First-principles data

r2SCAN gives ZnCu11 (space group P2/m) a states at the Fermi level per eV per atom of its element (Cu 3d) of 0.097 and a states at the Fermi level per eV per atom of its element (Zn 3d) of 0.008.

r2SCAN predicts that Sc4RuPd2Sn (space group R-3m) has a states at the Fermi level per eV per atom of its element (Sc 3d) of 0.29, a states at the Fermi level per eV per atom of its element (Ru 4d) of 0.22, a states at the Fermi level per eV per atom of its element (Pd 4d) of 0.16, a states at the Fermi level per eV per atom of its element (Sn 5s) of 0.011 and a states at the Fermi level per eV per atom of its element (Sn 5p) of 0.17.

r2SCAN predicts that Hf2Zr2Ti3 (space group C2/m) has a states at the Fermi level per eV per atom of its element (Hf 5d) of 0.84, a states at the Fermi level per eV per atom of its element (Zr 4d) of 0.89 and a states at the Fermi level per eV per atom of its element (Ti 3d) of 1.10.

r²SCAN+rVV10 gives Y3As2 (space group P-3m1) a states at the Fermi level per eV per atom of its element (Y 4d) of 0.65, a states at the Fermi level per eV per atom of its element (As 4s) of 0.003 and a states at the Fermi level per eV per atom of its element (As 4p) of 0.045.

r2SCAN gives Al2Cu5Sc (space group P4/mmm) a states at the Fermi level per eV per atom of its element (Sc 3d) of 0.83, a states at the Fermi level per eV per atom of its element (Cu 3d) of 0.10 and a states at the Fermi level per eV per atom of its element (Al 3p) of 0.37.

r2SCAN predicts that La3Al2Si2 (space group Immm) has a states at the Fermi level per eV per atom of its element (La 5d) of 0.64, a states at the Fermi level per eV per atom of its element (La 4f) of 0.047, a states at the Fermi level per eV per atom of its element (Al 3p) of 0.23 and a states at the Fermi level per eV per atom of its element (Si 3p) of 0.086.

r2SCAN gives AlPtTb (space group Pnma) a states at the Fermi level per eV per atom of its element (Tb 5d) of 0.59, a states at the Fermi level per eV per atom of its element (Pt 5d) of 0.15 and a states at the Fermi level per eV per atom of its element (Al 3p) of 0.43.

r2SCAN gives AlPt6Sc (space group P4/mmm) a states at the Fermi level per eV per atom of its element (Sc 3d) of 0.12, a states at the Fermi level per eV per atom of its element (Pt 5d) of 0.76 and a states at the Fermi level per eV per atom of its element (Al 3p) of 0.086.

r2SCAN predicts that LaPd2Ge2 (space group P4/nmm) has a states at the Fermi level per eV per atom of its element (La 5d) of 0.75, a states at the Fermi level per eV per atom of its element (La 4f) of 0.095, a states at the Fermi level per eV per atom of its element (Pd 4d) of 0.31, a states at the Fermi level per eV per atom of its element (Ge 4s) of 0.059 and a states at the Fermi level per eV per atom of its element (Ge 4p) of 0.49.

r²SCAN+U+rVV10 predicts that Cu2K3Br2Cl5 (space group I4/mmm) has a states at the Fermi level per eV per atom of its element (Cu 3d) of 0.41, a states at the Fermi level per eV per atom of its element (Br 4p) of 0.10 and a states at the Fermi level per eV per atom of its element (Cl 3p) of 0.19.

r2SCAN gives Al2Rh3Ta (space group P4/mmm) a states at the Fermi level per eV per atom of its element (Ta 5d) of 0.74, a states at the Fermi level per eV per atom of its element (Rh 4d) of 0.24 and a states at the Fermi level per eV per atom of its element (Al 3p) of 0.089.

r2SCAN predicts that Yb2Au3Sn2 (space group R-3m) has a states at the Fermi level per eV per atom of its element (Yb 5d) of 0.28, a states at the Fermi level per eV per atom of its element (Yb 4f) of 1.31, a states at the Fermi level per eV per atom of its element (Au 5d) of 0.068, a states at the Fermi level per eV per atom of its element (Sn 5s) of 0.024 and a states at the Fermi level per eV per atom of its element (Sn 5p) of 0.30.

r2SCAN gives Ir3Y5 (space group P63/mcm) a states at the Fermi level per eV per atom of its element (Y 4d) of 0.65 and a states at the Fermi level per eV per atom of its element (Ir 5d) of 0.20.

r2SCAN predicts that CeCaH5 (space group I41md) has a states at the Fermi level per eV per atom of its element (Ca 3d) of 0.016, a states at the Fermi level per eV per atom of its element (Ce 5d) of 0.036, a states at the Fermi level per eV per atom of its element (Ce 4f) of 1.01 and a states at the Fermi level per eV per atom of its element (H 1s) of 0.001.

r2SCAN gives Al9Co2Sr (space group P6/mmm) a states at the Fermi level per eV per atom of its element (Sr 4d) of 0.13, a states at the Fermi level per eV per atom of its element (Co 3d) of 0.18 and a states at the Fermi level per eV per atom of its element (Al 3p) of 0.094.

r2SCAN predicts that AlAgCa (space group P-62m) has a states at the Fermi level per eV per atom of its element (Ca 3d) of 0.51, a states at the Fermi level per eV per atom of its element (Ag 4d) of 0.049 and a states at the Fermi level per eV per atom of its element (Al 3p) of 0.49.

r2SCAN gives Zr4MoC5 (space group R-3m) a states at the Fermi level per eV per atom of its element (Zr 4d) of 0.11, a states at the Fermi level per eV per atom of its element (Mo 4d) of 0.98 and a states at the Fermi level per eV per atom of its element (C 2p) of 0.17.

r²SCAN+rVV10 predicts that RbAgPuSeS2 (space group P21/m) has a states at the Fermi level per eV per atom of its element (Ag 4d) of 0.067, a states at the Fermi level per eV per atom of its element (Pu 6d) of 0.050, a states at the Fermi level per eV per atom of its element (Pu 5f) of 1.49, a states at the Fermi level per eV per atom of its element (Se 4p) of 0.25 and a states at the Fermi level per eV per atom of its element (S 3p) of 0.031.

r2SCAN predicts that Sc5Si2Bi (space group I4/mcm) has a states at the Fermi level per eV per atom of its element (Sc 3d) of 0.99, a states at the Fermi level per eV per atom of its element (Si 3p) of 0.13, a states at the Fermi level per eV per atom of its element (Bi 6s) of 0.007 and a states at the Fermi level per eV per atom of its element (Bi 6p) of 0.055.

r2SCAN predicts that IrRhSrP2 (space group I-4m2) has a states at the Fermi level per eV per atom of its element (Sr 4d) of 0.41, a states at the Fermi level per eV per atom of its element (Rh 4d) of 0.32, a states at the Fermi level per eV per atom of its element (Ir 5d) of 0.33 and a states at the Fermi level per eV per atom of its element (P 3p) of 0.29.

r2SCAN gives A15 AuNb3 a states at the Fermi level per eV per atom of its element (Nb 4d) of 1.60 and a states at the Fermi level per eV per atom of its element (Au 5d) of 0.31.

r2SCAN predicts that Pd5As (space group C2/m) has a states at the Fermi level per eV per atom of its element (Pd 4d) of 0.43, a states at the Fermi level per eV per atom of its element (As 4s) of 0.085 and a states at the Fermi level per eV per atom of its element (As 4p) of 0.40.

r2SCAN predicts that Mg3Sc3Y (space group P63/m) has a states at the Fermi level per eV per atom of its element (Y 4d) of 1.22 and a states at the Fermi level per eV per atom of its element (Sc 3d) of 1.10.

r2SCAN gives Al6Ir5 (space group Immm) a states at the Fermi level per eV per atom of its element (Ir 5d) of 0.25 and a states at the Fermi level per eV per atom of its element (Al 3p) of 0.16.